First-principles data

crystal & symmetry & system & functional & result \\
\hline
trigonal Li2(NH3)2Te & P-3m1 & - & vdW-DF3-opt2 & enthalpy of formation -0.50 eV atom⁻¹ \\
Co2MnGe & Cmcm & no spin & r2SCAN & volume per atom 10.9 A^3/atom \\